DFT results

crystal; space group; functional; remark; ΔH_mix relative to CaY2O4 (Cmcm) and MgY2O4 (Cmcm) [meV/atom]
CaMgY4O8; Amm2, orthorhombic; HSE06; doubtful: it includes the strain energy of another functional's geometry; 3.288